A slab cut parallel to the (101) plane of Ag2RhMg3 (ca. 9 Å thick, in the ordered crystal's own setting) was studied in HSE06 hybrid DFT, where its work function equals 3.80 eV. Within MGGAC, a slab cut parallel to the (110) plane of VTi3 (about 11 Å thick, with tantalum in place of the outermost titanium) is found to have a work function of 3.75 eV.